Within HSE06 ΔSCF on r²SCAN+rVV10 geometries, a surface O atom (bonded to Si, and to Hf of the adsorbate; 0.3 Å below the adsorbate-free surface's top heavy atom) beside the adsorbed product of the step O-HfCl3* + AcOH → O-HfCl2(OAc)* + HCl (earlier: HfCl4 binds at O-H and loses Cl as HCl) on silanol-terminated SiO₂ (α-cristobalite, (101) face) with 4.9 single ≡Si–OH sites per nm² (surface coverage 0.61 nm⁻²) (remark: its lab check passed, but had no case like this; the product may have lower forms) is found to have a core-level O 1s binding energy (from the vacuum level of the adsorbate-free surface, calibrated to one measured line) of 537.08 eV and a core-level O 1s binding-energy shift (relative to the substrate's own line) of -0.88 eV.
Within PBEsol ΔSCF on r²SCAN+rVV10 geometries, an O atom (bonded to H and C; donating an H bond to O) of intact adsorbed hexafluoroacetylacetone (enol) on aminated m-HfO₂(001) (3.8 μ-NH₂ nm⁻², 3.8 μ-OH nm⁻²) (surface coverage 0.95 nm⁻²) (remark: its lab check passed, but had no case like this; the surface is metastable, as it has a lower form; at best metastable, as a reacted form is lower; a bond of the surface opens) is found to have a core-level O 1s binding energy (from the vacuum level of the adsorbate-free surface, calibrated to one measured line) of 537.42 eV and a core-level O 1s binding-energy shift (relative to the substrate's own line) of 2.60 eV.